Calculated properties

Crystal & Symmetry & System & Method & Remark & Result \\
\hline
La$_2$Fe$_2$CoPtB$_4$ & C222 & - & BEEF-vdW & - & formation energy from the elements -0.42 eV per atom \\
(110) RhCo$_4$Ga$_5$ surface & P4/mmm & 8.2 Å film & HSE06 & doubtful & work function 4.43 eV \\
Ta$_3$W$_2$Mo$_3$ & R-3m & neutral tantalum vacancy (V$_{\mathrm{Ta}}$), 32-atom cell & r²SCAN+SOC & - & mean density of states in a window of roughly ±0.4 eV centred on E$_F$ 0.642 states/eV per atom \\
Fe13Si2 & C2/m & (001) surface, 14.0 Å film & HSE06 & - & calculated bandgap 0.00 eV \\